DFT results

tetragonal ordered Ga<sub>0.875</sub>Al<sub>0.125</sub>P (P-4m2, No. 115)
functional: r²SCAN+D3(BJ)
directionally averaged hole effective mass (harmonic mean): 0.250 m0

rhombohedral Bi1 Li2 Nb1 O6 (R3, No. 146)
functional: PBEsol
remark: doubtful
directionally averaged hole effective mass (harmonic mean): 2.174 m0

trigonal S4 Sn1 Ti1 (P-3m1, No. 164), biaxially strained by +2.4% in the (0001) plane
functional: TPSS
remark: doubtful: the gap is so narrow that the bands may be inverted
directionally averaged hole effective mass (harmonic mean): 0.623 m0

tetragonal Mg1 Mo1 O6 Pb2 (I4/m, No. 87)
functional: LDA
remark: doubtful
directionally averaged hole effective mass (harmonic mean): 0.733 m0

monoclinic Al1 As2 Ga2 P1 (C2, No. 5)
functional: WC
directionally averaged hole effective mass (harmonic mean): 0.176 m0

monoclinic La1 Lu1 Nb1 O8 Ta1 (P2, No. 3), biaxially strained by +1% in the (010) plane
functional: LAK
directionally averaged hole effective mass (harmonic mean): 1.975 m0

CdSn5O6 (Pm)
functional: LDA
directionally averaged hole effective mass (harmonic mean): 1.230 m0

tetragonal Mg1 O4 Sn3 (P4mm, No. 99)
functional: optB88-vdW
directionally averaged hole effective mass (harmonic mean): 1.093 m0

monoclinic As3 Ga2 In4 P3 (Cm, No. 8), biaxially strained by -1.5% in the (001) plane
functional: optB86b-vdW
remark: doubtful: the gap is so narrow that the bands may be inverted
directionally averaged hole effective mass (harmonic mean): 0.068 m0

Mg3ZnGe2O8 (R-3m)
functional: PBEsol+D3(BJ)
remark: doubtful
directionally averaged hole effective mass (harmonic mean): 1.360 m0

monoclinic F2 Fe1 O2 Sb1 (C2/c, No. 15), biaxially strained by -1% in the (100) plane
functional: r2SCAN
remark: doubtful
directionally averaged hole effective mass (harmonic mean): 1.273 m0

monoclinic ordered Mg<sub>0.5</sub>Zn<sub>0.5</sub>Cl<sub>2</sub> (P2/m, No. 10)
functional: LDA
directionally averaged hole effective mass (harmonic mean): 1.335 m0

β-silicon nitride, -3% uniaxial deformation along [1-100], cell otherwise fixed
functional: PBE
directionally averaged hole effective mass (harmonic mean): 1.001 m0
E(ε) − E(0): 12.11 meV atom⁻¹
σ<sub>uniaxial</sub> (tensile > 0): -12.20 GPa

orthorhombic ordered W<sub>0.25</sub>Mo<sub>0.75</sub>Te<sub>2</sub> (Pmm2, No. 25)
functional: r²SCAN+rVV10
remark: doubtful: two programs disagree under rev-vdW-DF2
directionally averaged hole effective mass (harmonic mean): 1.361 m0

trigonal Mg2 O3 Zn1 (P-3m1, No. 164), biaxially strained by +1% in the (11-20) plane
functional: optB88-vdW
directionally averaged hole effective mass (harmonic mean): 1.129 m0
E(ε) − E(0): 2.258 meV atom⁻¹
mean in-plane stress (negative in compression): 3.658 GPa

LaScAl2O6 (R32)
functional: PBE
directionally averaged hole effective mass (harmonic mean): 1.008 m0